| Compound | Symmetry | System | Theory | Remark | Mean outward shift of the defect site's first shell of neighbours [Å] | Largest shift of a host atom [Å] |
|---|---|---|---|---|---|---|
| LaIr₂CoAl₄ | #166 | v(Al)⁰ (4-fold site), 32-atom supercell | r2SCAN | - | -0.032 | 0.148 |
| TiMo₃S₆Se₂ | #25 | v(Se)⁰, 48-atom supercell | r²SCAN+D3(BJ) | - | -0.037 | 0.095 |
| Ga₆P₃AsSb₂ | #156 | v(Sb)⁰ (site 2 of 2), 36-atom supercell | r2SCAN | - | -0.379 | 0.618 |
| Mg₅Pd | #157 | Mg(Pd)⁰, 72-atom supercell | r2SCAN | - | 0.108 | 0.112 |
| MgAg8Sn2 | P-1 | neutral Ag vacancy (site 1 of 4), 33-atom cell | r2SCAN | - | -0.038 | 0.136 |
| W₂RuB₂ | #127 | v(B)⁰, 30-atom supercell | r2SCAN | - | 0.037 | 0.108 |
| Au2Cu2Sn3Bi | P3m1 | neutral Sn-on-Au antisite (next to 3 Bi, 2 Cu and 3 Sn), 32-atom cell | r2SCAN | - | 0.096 | 0.137 |
| Y₂Pd₄GaSn₃ | #115 | v(Pd)⁰ (site 3 of 3), 30-atom supercell | r2SCAN | - | -0.245 | 0.464 |
| Ta₄Nb₃ | #166 | v(Nb)⁰ (next to 1 Nb and 7 Ta), 28-atom supercell | r2SCAN | - | -0.147 | 0.225 |
| CaCu₂Al₂ | #129 | v(Al)⁰ (5-fold site), 30-atom supercell | r2SCAN | - | -0.234 | 0.345 |
| Co₉Se₈ | #139 | v(Se)⁰ (5-fold site), 34-atom supercell | PBEsol | - | -0.051 | 0.128 |
| YScSe₂ | #123 | Sc(Se)⁰ (next to 4 Sc and 2 Y), 32-atom supercell | r2SCAN | - | -0.027 | 0.581 |
| Ti₅Cu₃ | #123 | v(Cu)⁰ (site 1 of 2), 32-atom supercell | r2SCAN | - | -0.032 | 0.077 |
| Ni₄AuGa₃ | #123 | Au(Ga)⁰ (site 1 of 3), 32-atom supercell | r2SCAN | - | 0.106 | 0.110 |
| GaAl₃P₂As₂ | #156 | v(Al)⁰ (next to 1 As and 3 P), 32-atom supercell | r2SCAN | - | 0.038 | 0.294 |
| Sn₃Si₁₃ | #8 | v(Si)⁰ (site 6 of 13), 48-atom supercell | PBEsol | - | -0.431 | 0.479 |
| CdZn5O6 | C2/m | neutral O vacancy (next to 6 Zn), 24-atom cell | r2SCAN | - | -0.068 | 0.560 |
| MgY₂AlN | #123 | Y(Al)⁰, 30-atom supercell | r2SCAN | - | 0.083 | 0.132 |
| Ga₂Al₂AsSb₃ | #6 | v(Ga)⁰ (site 2 of 4), 32-atom supercell | r2SCAN | - | -0.220 | 0.338 |
| Ca₂CrTaO₆ | #12 | v(Cr)⁰, 40-atom supercell | r2SCAN | not the ground state | 0.105 | 0.351 |
| Sc₄Al₃N₇ | #8 | v(Al)⁰ (site 1 of 3), 42-atom supercell | r2SCAN | - | 0.162 | 0.195 |
| PuB₂C | #166 | v(Pu)⁰ (15-fold site), 24-atom supercell | PBEsol | - | 0.048 | 0.163 |
| CdZn₇Se₂Te₆ | #25 | v(Zn)⁰ (site 2 of 5), 32-atom supercell | r2SCAN | - | -0.149 | 0.254 |
| La₂FeZnO₆ | #148 | Fe(La)⁰, 40-atom supercell | r2SCAN | - | -0.082 | 0.486 |
| Al3PAs2 | Pm | neutral P-on-Al antisite (site 3 of 6), 48-atom cell | HSE06 | - | 0.060 | 0.223 |
| HfNi4Al3 | P4/mmm | neutral Al-on-Hf antisite, 32-atom cell | r2SCAN | - | -0.060 | 0.063 |
| Zr₈CO₃ | #12 | v(O)⁰ (site 1 of 2), 36-atom supercell | r2SCAN | - | 0.041 | 0.056 |
| Sr₃Ca₄ | #139 | v(Ca)⁰ (next to 8 Ca and 6 Sr), 35-atom supercell | r2SCAN | - | -0.052 | 0.324 |
| W2MoSiC4 | P3m1 | neutral Si-on-Mo antisite, 32-atom cell | r2SCAN | - | -0.219 | 0.239 |
| Ca₃La₅ | #123 | v(La)⁰ (site 1 of 3), 32-atom supercell | r2SCAN | - | -0.068 | 1.159 |
| BaInP | #129 | v(Ba)⁰, 24-atom supercell | r2SCAN | - | 0.087 | 0.394 |
| Ag₄CuIn | #123 | v(Cu)⁰, 24-atom supercell | r2SCAN | - | -0.073 | 0.075 |